Simulation summary

Formula, Symmetry, System, Theory, Remark, Result
Y6AuAg5 intermetallic, P2/m, "calcium atom occupying an yttrium lattice site (14-fold site), substitution level 1/12", DFT (r2SCAN), -, lattice constant a 5.118 Å; lattice constant b 7.239 Å; lattice constant c 8.099 Å; mean distance from the doped site to its 14 nearest neighbours 3.382 Å; change in volume per atom 0.293 %
Sr2Ga3 intermetallic, Cmcm, "(001) facet, d_slab = 8.6 Å", DFT-LDA, -, work function 2.74 eV
NiGaF6, R-3, "(10-10) surface, 5.6 Å film", DFT (r2SCAN), -, surface energy 0.66 J/m2
Ti4Ru5Sn intermetallic, P4/mmm, "(101) facet, d_slab = 9.0 Å", vdW-DF-cx, -, work function 3.35 eV
ordered Mg0.5Zn0.5Zr2, P4/mmm, "scandium atom occupying a zirconium lattice site (next to 4 Mg and 8 Zr), substitution level 1/16", DFT (r2SCAN), -, substitution energy -0.19 eV
Ba3Mg2 intermetallic, P4/mmm, -, DFT-LDA, doubtful: it includes the strain energy of another functional's geometry, formation energy 0.01 eV/atom
Y6C2PS3, C2/m, -, DFT (PBEsol), -, bulk modulus 105 GPa
NiIn4, R-3m, -, DFT (r2SCAN), -, lattice constant a 7.029 Å; lattice constant c 8.546 Å
Ga6N3P2As, C222, "selenium atom occupying a phosphorus lattice site, substitution level 1/4", DFT (r2SCAN), -, substitution energy 0.77 eV
ordered ZnS0.75Se0.25, Pmc21, "boron atom occupying a zinc lattice site (site 2 of 4), substitution level 1/16", DFT (PBEsol), -, substitution energy 3.31 eV
PtCuAl6 intermetallic, P4/mmm, "neutral copper on the aluminum site (site 1 of 3), 32 atoms/cell", DFT (r2SCAN), -, mean outward shift of the defect site's first shell of neighbours -0.032 Å; largest shift of a host atom 0.063 Å
Ta4W intermetallic, -, "(100)-oriented slab, ≈7-Å-thick layer, film plane {210} in the underlying cubic frame, outermost Ta exchanged for Nb", hybrid DFT (HSE06), -, calculated band gap 0.00 eV
ordered In0.5Al0.5As0.5Sb0.5, Pmn21, -, rSCAN, doubtful: it includes the strain energy of another functional's geometry, formation energy -0.35 eV/atom
lanthanum gold gallium silicide (La2Au4GaSi3), C222, -, DFT (r2SCAN), -, lattice constant a 6.182 Å; lattice constant b 6.188 Å; lattice constant c 10.41 Å
Ag2In intermetallic, P-6m2, "neutral indium vacancy (site 3 of 3), 48-atom cell, Ag-rich growth conditions", hybrid DFT (HSE06), doubtful: it includes the strain energy of another functional's geometry, formation energy 0.37 eV
yttrium palladium silicide (Y2Pd5Si2), P4/mmm, -, DFT (PBEsol), -, density of states within about 0.4 eV of the Fermi level 0.347 states/eV per atom
Sc2ZrN3, -, "(001) film, about 10 Å thick ({110} on the underlying cubic axes), with Y for the outermost Sc", HISS, -, density of states within about 0.2 eV of the Fermi level 0.377 states/eV per atom
Ta8W intermetallic, I4/mmm, -, DFT (PBEsol), -, volume 17.4 Å³/atom
Nb5Ir4Pd intermetallic, P4/mmm, -, SevenNet-0 (machine-learned potential), without LO-TO splitting, highest zone-center phonon frequency 180 cm-1
magnesium tin zinc oxide (MgSnZn2O4), Cm, "(010) facet, d_slab = 8.4 Å", hybrid DFT (HSE06), "doubtful: the cells may differ in a second way, such as a distortion that only some of them made, so their differences needn't come from the stated change", ionization energy 4.55 eV
ordered Sn0.75Ge0.25S0.25Se1.75, Cm, "isolated sheet, 1-layer", r²SCAN+D3(BJ), -, formation energy -0.31 eV/atom
ordered ZnTe0.5Se0.5, Pmc21, -, DFT (r2SCAN), -, formation energy -0.68 eV/atom
ordered BiI2.5Br0.5, P1, -, DFT (r2SCAN), -, mean electron effective mass 0.63 m_e
CoPd3 intermetallic, P4/mmm, "(110) facet, d_slab = 3.8 Å", DFT (r2SCAN), -, surface energy 1.79 J/m2